Calculated properties

When a freestanding Hf₀.₅Zr₀.₅O₂ membrane with (010) faces and 6 cation layers, derived from the monoclinic P21/c polymorph (lateral cell dimensions optimized, areas counted as cut, Hf and Zr on alternating atomic planes, nothing adsorbed) is calculated with r2SCAN+rVV10 (remark: this method missed its lab check), the cation interlayer relaxation Δd_1,2 vs. bulk (counted from the higher-E_vac surface) is -7.0 %, the cation interlayer relaxation Δd_2,3 vs. bulk (counted from the higher-E_vac surface) is 2.8 %, the cation interlayer relaxation Δd_3,4 vs. bulk (counted from the higher-E_vac surface) is 0.1 %, the cation interlayer relaxation Δd_4,5 vs. bulk (counted from the higher-E_vac surface) is 2.6 % and the cation interlayer relaxation Δd_5,6 vs. bulk (counted from the higher-E_vac surface) is -6.9 %.

When V grown pseudomorphically on the clean TaC(100) surface is calculated with r2SCAN+rVV10, the misfit strain εm of the film, referenced to its own bcc (100) (tensile positive) is 5.8 %.